Ba2MgSe2Cl2 [I4/mmm, no. 139] | GGA-PBEsol | hole mass (harmonic mean over directions): 0.699 m_e | shear modulus (Hill average): 12.18 GPa | Young's modulus (Hill average): 32.94 GPa | elastic constant C11: 70.69 GPa | elastic constant C12: 15.18 GPa
La2Ag2SiZn [P3m1, no. 156] | PET-OMat-S (machine-learned potential) | energy of formation: -0.43 eV per atom
Li4Ag3AuS4 [C2/m] | rev-vdW-DF2 | hole mass (harmonic mean over directions): 0.464 m_e
chalcopyrite CuGaSe2 [I-42d, no. 122], uniaxial strain ε = +1.6% along [100] | DD-RSH-CAM | calculated smallest direct gap: 1.753 eV [experiment: unstrained CuGaSe2 (I-42d): band gap 1.68 eV (bulk)]
HfSn2O6 [P-31m, no. 162], uniaxial strain ε = +1.2% along [0001] | HSE06 hybrid DFT | calculated smallest direct gap: 4.898 eV | energy relative to the unstrained cell: 0.907 meV/atom | uniaxial stress, positive in tension: 2.023 GPa
AlAsO4 [Cmmm, no. 65] | r2SCAN meta-GGA | density: 5.133 g/cm³ | mean distance to the nearest neighbour: 1.828 Å | lattice constant a: 5.995 Å | lattice constant b: 6.328 Å | lattice constant c: 2.829 Å | shortest distance from Al to another atom: 1.855 Å [experiment: AlAsO4 (alarsite, P3121): density 3.32 g/cm³]
Mg3Ni2Pd4Sb3 [Imm2] | MACE-MPA-0 (machine-learned potential) | energy of formation: -0.47 eV per atom
SrO2 [Cmcm, no. 63], using the CaO2 cell parameters | HSE06 hybrid DFT | calculated band gap: 4.86 eV
Ta5W [P-3m1, no. 164] | MS-PBEl | volume: 17.3 Å³ per atom
GeSiO4 [Cc] | HLE16 | mean electronic relative permittivity: 2.179 | long-wavelength refractive index (mean over directions): 1.476
ZrHf2B6 [P6/mmm, no. 191] | GGA-PBEsol | elastic constant C33: 459.0 GPa | elastic constant C44: 275.0 GPa | Poisson's ratio (Hill average): 0.132 | longitudinal speed of sound in a polycrystal: 7.854 km/s | transverse speed of sound in a polycrystal: 5.113 km/s | elastic Debye temperature: 778.6 K
SrAl2P2 [R-3m, no. 166] | OFR2 (remark: doubtful: the gap is so narrow that the bands may be inverted) | hole mass (harmonic mean over directions): 0.215 m_e
MgCd3B8 [P6/mmm, no. 191] | MACE-MPA-0 (machine-learned potential) | volume: 10.9 Å³ per atom
InSbTe4 [C2/m] | r2SCAN meta-GGA (remark: doubtful: it includes the strain energy of another functional's geometry) | energy of formation: -0.12 eV per atom
YTeF [Pnma, no. 62], using the YSeF cell parameters | r2SCAN meta-GGA | mean electronic relative permittivity: 6.326 | long-wavelength refractive index (mean over directions): 2.515
ZrTiFe4 [F-43m, no. 216] | r2SCAN+rVV10 (remark: doubtful) | volume: 14.0 Å³ per atom
CuAuIn4 [P4/mmm, no. 123] | PET-OMat-S (machine-learned potential) | shear modulus (Hill average): 22.54 GPa | Young's modulus (Hill average): 59.27 GPa | elastic constant C11: 82.26 GPa | elastic constant C12: 35.05 GPa | elastic constant C13: 40.64 GPa | elastic constant C33: 83.27 GPa
Sc5Co4Ni [P4/mmm, no. 123] | HSE06 hybrid DFT | calculated band gap: 0.00 eV
Ga2Al2As3P [R3m, no. 160] | GGA-PBEsol (remark: without LO-TO splitting) | top optical phonon: 430 cm⁻¹
ZnCd3SeTe3 [Pmm2] | GGA-PBEsol | mean electron mass: 0.06 electron masses
Sc4Au3In [R-3m, no. 166], pressurized to 4.5 GPa | HSE06 hybrid DFT (remark: without LO-TO splitting) | top optical phonon: 238 cm⁻¹
InGa2AlAs4 [Pmm2, no. 25], +1.6% (001) biaxial strain | HSE06 hybrid DFT | lattice constant a: 4.151 Å | lattice constant b: 4.154 Å | lattice constant c: 11.44 Å | density: 4.892 g/cm³ | mean distance to the nearest neighbour: 2.503 Å | shortest distance from As to its first shell of neighbours: 2.478 Å
In6ZnGeN8 [P-42m, no. 111] | HSE06 hybrid DFT | calculated smallest direct gap: 0.707 eV
3R-InSe, pressurized to 4.5 GPa | r2SCAN+D4 | volume: 26.5 Å³ per atom